Simulation summary

Calculations on LiV3OF11 in P21 with r2SCAN+U+rVV10 yield a mass per unit volume of 3.39 g/cm^3 and an energy above the lowest-energy combination of other phases of 32 meV atom⁻¹. With r2SCAN meta-GGA, we obtain for Fe2RhPd in I4/mmm, tetragonal a mass per unit volume of 9.81 g/cm^3, an energy above the lowest-energy combination of other phases of 83 meV atom⁻¹, a cohesive energy of 4.83 eV atom⁻¹ and a total density of states (TDOS) at EF of 0.80 per eV per atom. With r2SCAN meta-GGA, we obtain for Ag3SnF8 in C222, orthorhombic a mass per unit volume of 4.59 g/cm^3, an energy above the lowest-energy combination of other phases of 69 meV atom⁻¹, a cohesive energy of 3.36 eV atom⁻¹ and a total density of states (TDOS) at EF of 0.43 per eV per atom. Calculations on VGaSi2 in C2, monoclinic with r2SCAN meta-GGA yield a mass per unit volume of 5.09 g/cm^3, an energy above the lowest-energy combination of other phases of 165 meV atom⁻¹, a cohesive energy of 4.40 eV atom⁻¹ and a total density of states (TDOS) at EF of 0.36 per eV per atom. Calculations on AlSbO3S in Cmcm with r2SCAN+rVV10 yield a mass per unit volume of 4.07 g/cm^3, an energy above the lowest-energy combination of other phases of 245 meV atom⁻¹, a cohesive energy of 4.83 eV atom⁻¹ and a total density of states (TDOS) at EF of 0.15 per eV per atom. With r2SCAN+rVV10, we obtain for Ni2BeAs2 in P63mc, hexagonal (no spin) a mass per unit volume of 6.95 g/cm^3, a cohesive energy of 4.25 eV atom⁻¹ and a total density of states (TDOS) at EF of 0.356 per eV per atom. With r2SCAN+U+rVV10, we obtain for Cu9Si12CO32F6 in P-1, triclinic a mass per unit volume of 3.44 g/cm^3 and an energy above the lowest-energy combination of other phases of 21 meV atom⁻¹. Calculations on MnRu3Si4 in R3 with r2SCAN meta-GGA yield a mass per unit volume of 7.57 g/cm^3, an energy above the lowest-energy combination of other phases of 27 meV atom⁻¹, a cohesive energy of 5.67 eV atom⁻¹ and a total density of states (TDOS) at EF of 0.48 per eV per atom. With r2SCAN meta-GGA, we obtain for Mn2WGa in Fm-3m, cubic a mass per unit volume of 10.65 g/cm^3, an energy above the lowest-energy combination of other phases of 154 meV atom⁻¹, a cohesive energy of 4.31 eV atom⁻¹ and a total density of states (TDOS) at EF of 0.40 per eV per atom. With r2SCAN meta-GGA, we obtain for NbMoO2 in R-3m, rhombohedral a mass per unit volume of 7.57 g/cm^3, an energy above the lowest-energy combination of other phases of 253 meV atom⁻¹, a cohesive energy of 6.28 eV atom⁻¹ and a total density of states (TDOS) at EF of 0.20 per eV per atom. Calculations on cinnabar (HgS) in P3121 with r2SCAN+rVV10 yield a mass per unit volume of 8.11 g/cm^3 and a cohesive energy of 2.15 eV atom⁻¹. As measured, it has a density of 8.09 g/cm³ (cinnabar). As measured, HgS (F-43m) has a cohesive energy of 95 kcal/mol (four-coordinate structure). Calculations on W3O5 in Pnma, orthorhombic with r2SCAN meta-GGA yield a mass per unit volume of 9.99 g/cm^3, an energy above the lowest-energy combination of other phases of 97 meV atom⁻¹ and a cohesive energy of 6.64 eV atom⁻¹. Calculations on HoMnFeGeC in C2/m, monoclinic with r2SCAN meta-GGA yield a mass per unit volume of 8.35 g/cm^3, an energy above the lowest-energy combination of other phases of 54 meV atom⁻¹ and a total density of states (TDOS) at EF of 0.40 per eV per atom. Calculations on Cu6Sn in P-3 with r2SCAN meta-GGA yield a mass per unit volume of 8.14 g/cm^3, an energy above the lowest-energy combination of other phases of 27 meV atom⁻¹, a cohesive energy of 3.78 eV atom⁻¹ and a total density of states (TDOS) at EF of 0.29 per eV per atom. Calculations on Rh2PdSi3 in P212121, orthorhombic with r2SCAN meta-GGA yield a mass per unit volume of 8.34 g/cm^3, an energy above the lowest-energy combination of other phases of 108 meV atom⁻¹, a cohesive energy of 5.48 eV atom⁻¹ and a total density of states (TDOS) at EF of 0.32 per eV per atom. Calculations on Sr3Tm2Si5 in P21/m, monoclinic with r2SCAN meta-GGA yield a mass per unit volume of 5.04 g/cm^3, an energy above the lowest-energy combination of other phases of 53 meV atom⁻¹ and a total density of states (TDOS) at EF of 0.40 per eV per atom. With r2SCAN meta-GGA, we obtain for ZnPd2SiO5 in P2221, orthorhombic a mass per unit volume of 5.73 g/cm^3, an energy above the lowest-energy combination of other phases of 58 meV atom⁻¹, a cohesive energy of 4.76 eV atom⁻¹ and a total density of states (TDOS) at EF of 0.06 per eV per atom. With r2SCAN meta-GGA, we obtain for eta-Nb3Fe3N in Fd-3m, cubic a mass per unit volume of 8.16 g/cm^3, an energy above the lowest-energy combination of other phases of -16 meV atom⁻¹, a cohesive energy of 5.92 eV atom⁻¹ and a total density of states (TDOS) at EF of 0.43 per eV per atom. With r2SCAN meta-GGA, we obtain for Fe8Ge2Si9 in P4/mmm, tetragonal (no spin) a mass per unit volume of 6.35 g/cm^3, a cohesive energy of 4.77 eV atom⁻¹ and a total density of states (TDOS) at EF of 0.138 per eV per atom. Calculations on Ba3InBi3 in Cmcm (no spin) with r2SCAN meta-GGA yield a mass per unit volume of 6.33 g/cm^3 and a cohesive energy of 3.17 eV atom⁻¹. With r2SCAN meta-GGA, we obtain for Yb3Zn3Bi4 in I-43d, cubic a mass per unit volume of 9.99 g/cm^3, an energy above the lowest-energy combination of other phases of 46 meV atom⁻¹, a cohesive energy of 2.49 eV atom⁻¹ and a total density of states (TDOS) at EF of 0.16 per eV per atom. With r2SCAN meta-GGA, we obtain for BaCa2O3 in C2/m, monoclinic a mass per unit volume of 4.52 g/cm^3, an energy above the lowest-energy combination of other phases of 73 meV atom⁻¹ and a cohesive energy of 5.45 eV atom⁻¹. Calculations on GeTe in R3m with vdW-DF-cx yield a mass per unit volume of 5.87 g/cm^3, an energy above the lowest-energy combination of other phases of 80 meV atom⁻¹ and a total density of states (TDOS) at EF of 0.11 per eV per atom. In the lab, GeTe (rhombohedral, R3m) shows a density of 6.19 g/cm³. Calculations on LiCu3Mn5O12 in I212121 with r2SCAN+U yield a mass per unit volume of 5.23 g/cm^3. With r2SCAN meta-GGA, we obtain for SrScZrN3 in P2/c a mass per unit volume of 5.48 g/cm^3, an energy above the lowest-energy combination of other phases of 29 meV atom⁻¹ and a cohesive energy of 6.05 eV atom⁻¹. Calculations on ScHg2Sn in I4/mmm, tetragonal with r2SCAN+rVV10 yield a mass per unit volume of 10.70 g/cm^3, a cohesive energy of 2.61 eV atom⁻¹ and a total density of states (TDOS) at EF of 0.47 per eV per atom. Calculations on Bi3InTe6 in R3m, rhombohedral with r2SCAN+rVV10 yield a mass per unit volume of 7.35 g/cm^3, an energy above the lowest-energy combination of other phases of 11 meV atom⁻¹ and a cohesive energy of 2.83 eV atom⁻¹. Calculations on Ru6Si in P63/m, hexagonal with r2SCAN meta-GGA yield a mass per unit volume of 11.29 g/cm^3, an energy above the lowest-energy combination of other phases of 140 meV atom⁻¹, a cohesive energy of 6.11 eV atom⁻¹ and a total density of states (TDOS) at EF of 1.06 per eV per atom. With r2SCAN+rVV10, we obtain for HfInBiSe in Cm, monoclinic a mass per unit volume of 9.68 g/cm^3, an energy above the lowest-energy combination of other phases of 62 meV atom⁻¹, a cohesive energy of 4.29 eV atom⁻¹ and a total density of states (TDOS) at EF of 0.28 per eV per atom. With r2SCAN+rVV10, we obtain for PtHfTeSe6 in P3m1, trigonal a mass per unit volume of 7.28 g/cm^3, an energy above the lowest-energy combination of other phases of 26 meV atom⁻¹ and a cohesive energy of 4.15 eV atom⁻¹. Calculations on Sc4InN5 in P3m1 with r2SCAN meta-GGA yield a mass per unit volume of 4.99 g/cm^3, an energy above the lowest-energy combination of other phases of 74 meV atom⁻¹, a cohesive energy of 5.93 eV atom⁻¹ and a total density of states (TDOS) at EF of 0.05 per eV per atom. Calculations on ZrB8 in R-3m, rhombohedral with r2SCAN meta-GGA yield a mass per unit volume of 4.04 g/cm^3, an energy above the lowest-energy combination of other phases of 177 meV atom⁻¹, a cohesive energy of 6.31 eV atom⁻¹ and a total density of states (TDOS) at EF of 0.09 per eV per atom.